Simulation summary

Compound, Space group, Case, Functional, Result
rhombohedral Ti4C3N, R-3m, (01-18) facet, r²SCAN, electron work function 3.88 eV
orthorhombic NbCu2KSe4, Ama2, -, r2SCANh, formation enthalpy -0.91 eV per atom